First-principles data

Pt3AgCu4 (Pmm2), -2% uniaxial strain along [010] by EAM (force field) → average volume per atom 13 Å³/atom
MoWPt4Si6 (Pm) by rSCAN → electronic DOS in a window of about ±0.4 eV centered on the Fermi energy 0.203 states/eV per atom
monoclinic BiSe2 (C2/m, monoclinic) by LAK → calculated band-gap energy 1.3 eV
rhombohedral GaBP2 (R3m, rhombohedral) by vdW-DF3-opt2 → hole conductivity effective mass (directional harmonic mean) 0.271 m_0, polycrystalline shear modulus in the Voigt-Reuss-Hill approximation 76.26 GPa, polycrystalline Young's modulus (Hill) 185.1 GPa, elastic modulus C11 206.3 GPa, elastic modulus C12 49.79 GPa
hexagonal La2NiCuGe2 (P-6m2, hexagonal), (0001) plane strained biaxially by +2%, remaining dimensions unchanged by DFT-PBEsol → mean distance to the closest neighbouring atom 2.693 Å, shortest Ge nearest-neighbour distance 2.450 Å, maximum first-shell bond length around germanium 2.450 Å
monoclinic Na2Li2MoO4 (C2/m, monoclinic) by DFT-r2SCAN → average volume per atom 11 Å³/atom
monoclinic CoTeCl (C2/m, monoclinic) by DFT (LDA) (remark: doubtful) → effective mass of electrons 0.64 m_0
Li3SeH (Pm-3m), +0.5% biaxial strain in the (111) plane by DFT (LDA) → average volume per atom 11 Å³/atom
Pt4AuZn3 (I4/mmm) by rev-vdW-DF2 (remark: doubtful: it includes the strain energy of another functional's geometry) → E_form -0.4 eV per atom
tetragonal In4Al2Sb3As3 (P-4m2, tetragonal) by DFT-r2SCAN → calculated lowest direct band-gap energy E_dir 0.219 eV
triclinic BaSc2Te4O12 (P-1, triclinic), -2.4% uniaxial deformation along [100] by DFT-HSE06 → calculated lowest direct band-gap energy E_dir 4.902 eV, median ħω of optical transitions 8.848 eV
orthorhombic Li3AgI4 (Amm2, orthorhombic) by rev-vdW-DF2 → effective mass of electrons 0.28 m_0
cubic perovskite KTaO3, optimized from Pm-3m input geometry by MS2 → calculated band-gap energy 2.4 eV; vs experiment: band gap = 3.6 eV (n-type)
orthorhombic CoNiB2 (Amm2, orthorhombic) by PET-OMat-S (machine-learned potential) → average volume per atom 8 Å³/atom
Re3MoO12 (Pmmm) by MACE-MPA-0 (machine-learned potential) → wavenumber of the lowest-lying optical phonon at the Brillouin zone centre (negative if imaginary) -69.84 cm^-1
cubic Ba2PbTiO6 (Fm-3m, cubic), biaxially strained by +3% in the (001) plane by DFT-HSE06 → calculated band-gap energy 2.5 eV
trigonal SnZr3S4Se4 (P3m1, trigonal) by vdW-DF-cx → electronic DOS in a window of about ±0.4 eV centered on the Fermi energy 0.187 states/eV per atom
monoclinic Si8H19AlCl2N2 (P21, monoclinic) by rev-vdW-DF2 (remark: doubtful) → effective mass of electrons 2.80 m_0
tetragonal Sc2Pd3ZnSi4 (P-4m2, tetragonal) by DFT-r2SCAN → bulk elastic modulus 137 GPa
tetragonal NbCu (P4/mmm, tetragonal) by DFT-r2SCAN → mass density 8.793 g/cm³, mean distance to the closest neighbouring atom 2.748 Å, lattice parameter along the a axis 2.748 Å, c-axis lattice parameter 3.911 Å, mean Cu-site bond distance (CN = 12) 2.754 Å
tetragonal Sr2Co3Sb4 (P-4m2, tetragonal) by PET-OMat-S (machine-learned potential) → wavenumber of the lowest-lying optical phonon at the Brillouin zone centre (negative if imaginary) 49.36 cm^-1
infinite-layer LaNiO2 by WC → electronic DOS in a window of about ±0.2 eV centered on the Fermi energy 0.321 states/eV per atom, average v_F 4.683 10⁵ m/s, spin polarization around the Fermi energy -8.73 %, maximum site-projected spin moment 0.102 μB
orthorhombic ordered PbSn2Zn0.5Cd0.5Te4 (Fmmm, orthorhombic) by PET-MAD-S 1.6 (machine-learned potential) (remark: without LO-TO splitting) → highest optical phonon frequency at Γ 118 cm^-1
orthorhombic Mg2Au2Ga (Fdd2, orthorhombic) by BEEF-vdW → E_form -0.4 eV per atom
cubic NaCaSb (F-43m, cubic) by MS2 → average volume per atom 33 Å³/atom
trigonal MgHg5S2Te4 (P3m1, trigonal) by DFT-PBEsol → polycrystalline shear modulus in the Voigt-Reuss-Hill approximation 13.12 GPa, polycrystalline Young's modulus (Hill) 35.81 GPa, elastic modulus C11 66.12 GPa, elastic modulus C12 34.51 GPa, elastic modulus C13 30.47 GPa, elastic modulus C33 73.10 GPa
orthorhombic Nb5Mn (Cmmm, orthorhombic) by PET-OMat-S (machine-learned potential) → average volume per atom 17 Å³/atom
orthorhombic NaS (Cmce, orthorhombic) by DFT-HSE06 → calculated band-gap energy 2.9 eV
Cu4ZnCdSn2S8 (C2), -2% biaxial strain in the (001) plane by DFT-HSE06 → calculated lowest direct band-gap energy E_dir 1.401 eV, E_strain 6.881 meV atom⁻¹, average in-plane stress (tensile positive) -2.547 GPa
K2TlInSb2 (Cm) by LAK → effective mass of electrons 0.20 m_0
trigonal Sr3Ta2ZrO9 (P-3m1, trigonal) by MACE-MPA-0 (machine-learned potential) → average volume per atom 14 Å³/atom
Na3Mn2BiO6 (C2/m), at 5 GPa by PBE0-1/3 → magnetization M 0.0 μB per atom